Computed values

orthorhombic LiMgFeO3 [Imm2, no. 44], uniaxially strained by -0.75% along [001]; SCAN; magnetic moment per atom 0.0 Bohr magnetons per atom
Rh4NiCu5 [P3m1], +1% biaxial strain in the (0001) plane; HISS; magnetic moment per atom 0.5 Bohr magnetons per atom
SrCo3O4 [Cmmm]; r2SCAN meta-GGA (remark: doubtful); magnetic moment per atom 0.6 Bohr magnetons per atom
MnPt2Al [Cmmm]; DFT (PBEsol) (remark: not the ground state); magnetic moment per atom 1.0 Bohr magnetons per atom